Calculated properties

crystal, case, method, remark, stable charge state at the VBM of Al₀.₂₅Ga₀.₇₅N [e], stable charge q at the Al₀.₂₅Ga₀.₇₅N conduction-band edge Fermi level position [e]
interstitial H near the interface of SiO2 on the polar faces of Al0.25Ga0.75N, "1.5 Å into the amorphous SiO2 from interface 1, the metal face, (0001), of Al0.25Ga0.75N against SiO2, bonded to 1 O at charge +1, bonded to 1 Ga at charge -1", r2SCAN, one site in one model; shallow levels aren't counted, 1, -1